| crystal | space group | case | method | remark | result |
|---|---|---|---|---|---|
| 4H-carborundum | - | Al-Ge pair (Al$_{\mathrm{Si}}$–Ge$_{\mathrm{Si}}$), 4H polytype, charge 0, spin 1/2, on the hexagonal site of Si and the hexagonal site of Si, about C1 symmetry, nucleus: Si with 4 C at 1.87 to 1.90 Å, 1.87 Å from the atom with the most spin | DD-PBE0 on HSE06 geometries | probably depends on the cell's size; rough, as it's sensitive to the k-mesh; the isotropic part lacks core polarization | isotropic ²⁹Si hyperfine coupling a 15.3 MHz; axial ²⁹Si hyperfine coupling b (A∥ = a + 2b) -2.52 MHz |
| indium gallium oxide (amorphous, 1 In per 1 Ga) | - | O atom (bonded to 2 In and 1 Ga at 1.80 to 2.16 Å), pristine, quenched model 5 | r2SCAN with semicore states | such values missed their lab check; a learned potential made the glass | quadrupole coupling C_Q of ¹⁷O 5.31 MHz |
| (111)A-oriented GaAs with a clean 2×2 surface | - | reaction AsH3(g) → AsH2* + H* (dissociative adsorption; AsH2 goes to the Ga atom and H to the As atom) at two bonded surface atoms (bare Ga and bare As), 1.66 nm² surface cell | RPBE//r2SCAN+rVV10 | r2SCAN+rVV10 missed its lab check on barriers | activation barrier (from the adsorbed state) 1.12 eV; transition-state energy (relative to the separated reactants) 1.16 eV; reverse barrier 1.13 eV; overall barrier (largest rise from any state to a later one) 1.16 eV |
| amorphous HfF4 | - | ligand transfer F* + Ga(CH3)3 → CH3* + GaF(CH3)2, which hands CH3 to a top Hf atom (originally bonded to 6 F), 1.39 nm² cell | HSE06-D3(BJ)//r2SCAN+rVV10 | r2SCAN+rVV10 missed its lab check on barriers; a higher saddle may lie on the way; one site of one small amorphous model | activation barrier (from the adsorbed state) 0.05 eV; transition-state energy (relative to the separated reactants) -0.85 eV; reverse barrier (from the adsorbed products) 0.05 eV |
| reaction Mo((CH3)3CN)2(N(CH3)2)2* → Mo((CH3)3CN)(N(CH3)2)2* + (CH3)3CN* on Mo/Si-terminated tetragonal MoSi2(110) | - | - | rev-vdW-DF2 | - | Mo-N distance in the transition state (breaking bond) 2.98 Å; magnitude of the transition state's imaginary frequency (rigid slab) 61 cm-1; net Bader charge on the adsorbate in the transition state -1.16 e; zero-point correction to the forward barrier -0.02 eV |
| zinc(II) oxide (ZnO) | P6$_{3}$mc | WZ structure, constant hydrostatic P = 4 GPa, tension ∥ [2-1-10], other σ$_{ij}$ relaxed, σ and ε referenced to the hydrostatic state at P | DFT (r2SCAN) | - | volume change (at 1% tensile strain) 0.2 %; volume change (at 2.5% tensile strain) 0.4 %; volume change (at 5% tensile strain) 0.6 %; volume change (at 7.5% tensile strain) 0.6 %; volume change (at 10% tensile strain) 0.3 %; volume change (at 12.5% tensile strain) -0.4 % |
| aqueous reaction of OH⁻ and N(CH$_{3}$)$_{4}$⁺ with Si(NH$_{2}$)(OH)$_{2}$-NHSiH$_{3}$ (a model cluster for Si3N4) that breaks the Si–N bond | - | associative route in 1 M pre-associated etchant with 3 extra explicit solvent waters | ωB97M-V/SMD//B3LYP-D4 | this method missed its lab check | electronic energy of the reactant complex relative to the separated reactants -82.3 kJ/mol; electronic energy of the first transition state relative to the separated reactants (Si-O forms and H transfer) -25.1 kJ/mol; electronic energy of the first intermediate relative to the separated reactants (adduct) -68.6 kJ/mol; electronic energy of the second transition state relative to the separated reactants (2 H transfers) -40.1 kJ/mol; electronic energy of the second intermediate relative to the separated reactants (adduct) -86.7 kJ/mol; electronic energy of the third transition state relative to the separated reactants (Si-N breaks and 2 H transfers) -24.4 kJ/mol |
| hydrogenated amorphous silicon carbide (SiC:H) with 42% H (modelled as Si40C44H60) | - | reaction Si-C + HCl → Si-Cl + H-C of one molecule with one Si-C bond, at one 1.89 Å bond picked for a low product, with the attacked Si bonded to 4 C, and the leaving C to 1 H and 3 Si at angles of 84°, 113° and 116° to the bond | rev-vdW-DF2 on r2SCAN+rVV10 geometries | the same calculation in r2SCAN+rVV10 missed its lab check on reaction energies; the glass is a bond-switching model | reaction energy (from the free gas and the empty glass, negative if favourable) -1.54 eV |
| the reaction Ru(CH2CHCHCH2)(CO)3* + O* → Ru(CH2CHCHCH)(CO)3* + OH* on Ru(0001) precovered with 10.1 O per nm² | - | 1.59 nm² cell | rev-vdW-DF2 | - | C-H distance in the transition state (breaking bond) 1.36 Å; H-O distance in the transition state (forming bond) 1.30 Å; magnitude of the transition state's imaginary frequency (rigid slab) 1010 cm-1; net Bader charge on the adsorbate in the transition state -0.34 e; zero-point correction to the forward barrier -0.20 eV |
| rutile stannic oxide | - | Sb-Zn pair (Sb$_{\mathrm{Sn}}$–Zn$_{\mathrm{Sn}}$), charge +1, spin 1, about C1 symmetry, nucleus: Sn with 6 O at 2.03 to 2.08 Å, 4.68 Å from the atom with the most spin | r2SCAN on HSE06 geometries | the isotropic part lacks core polarization | isotropic ¹¹⁹Sn hyperfine coupling a 26.6 MHz; axial ¹¹⁹Sn hyperfine coupling b (A∥ = a + 2b) 0.15 MHz |
| unsupported 6-cation-layer (111) slab cleaved from ferroelectric o-Hf$_{0.5}$Zr$_{0.5}$O$_{2}$ (Pca21) | - | polar axis c, Hf and Zr in alternate planes, with 1 × (OH⁻ added on the positive face and H⁺ added on the negative face), doped with 1 Si for Hf per 45 Å² cell, dopants in the outermost cation layer at the polarization's positive face | PBEsol on r2SCAN+rVV10 geometries | the same calculation in r2SCAN+rVV10 missed its lab check | segregation energy from the film's middle (negative if favorable) -1.250 eV per Si |
| indium zinc oxide (amorphous, 1 In per 1 Zn) | - | O atom (neighbours Zn at 1.88 Å (which has 4 O), In at 2.03 Å (5 O), In at 2.16 Å (5 O); 3.18 Å from the defect) at an O vacancy with one H 3.4 Å away (charge -1; as H on metal; the missing O was bonded to 3 In and 1 Zn; the metals nearest to the vacant site are Zn at 1.6 Å, In at 1.9 Å, In at 1.9 Å, In at 2.8 Å and In at 3.4 Å) | HSE06 on r2SCAN geometries | such values missed their lab check; a learned potential made the glass; it may ionize in a larger cell; metals trap two of the electrons, and in HSE06 such forms are almost never as stable as charge +1 | quadrupole coupling C_Q of ¹⁷O 4.97 MHz; field-gradient asymmetry η 0.33 |
| silanol-terminated alpha-cristobalite SiO$_{2}$ (101) surface, 4.9 OH nm⁻², all single silanols | - | etch step (*O)2(*S)SiF + HF(g) + NH3(g) → (*O)(*S)SiF2 + *OH + NH3(g) (HF breaking the Si-O back bond, with NH3 as the proton's relay; S in place of one of the site's O neighbours), 1.63 nm² surface cell | ωB97M-V//r2SCAN+rVV10 | not checked against measurements | reaction energy (from the separated reactants to the separated products) 0.06 eV; reaction energy (from the separated reactants to the separated products, at the best site found) -0.29 eV |
| unsupported 8-cation-layer (101) slab cleaved from ferroelectric o-Hf$_{0.5}$Zr$_{0.5}$O$_{2}$ (Pca21) | - | polar along c, Hf and Zr ordered in alternate layers, after adsorption of 1 HF on each face of the 37 Å² cell | r2SCAN on r2SCAN+rVV10 geometries | not checked against measurements; includes the effect of the field from its faces' net charge; it may have no barrier to the lower form; only metastable | excess energy per surface area (mean of both faces, relative to the crystal and free HF at 0 K) 0.682 J/m²; energy relative to the bulk monoclinic (P21/c) phase and free HF at 0 K 250.5 meV per cation |
| Si(100)-(2×1), with one H on each dimer atom | - | etch step (*Si)2(*SiH)CF + HF(g) → (*Si)2CHF + *SiHF (HF breaking the C-Si dimer bond; C in place of the reacting Si atom), 1.18 nm² cell | rev-vdW-DF2//r2SCAN+rVV10 | r2SCAN+rVV10 missed its lab check on barriers | activation barrier (from the adsorbed state) 1.62 eV |
| cubic yttrium(III) oxide | Ia-3 | Hf-on-Y substitution, charge 0, spin 1/2, on the Y site with 6 O at a mean 2.28 Å, about C1 symmetry, nucleus: Hf with 6 O at 2.06 to 2.14 Å, part of the defect, 3.5 Å from the atom with the most spin | r2SCAN on HSE06 geometries | - | net spin on the atom (in its Voronoi cell) 0.005 electrons |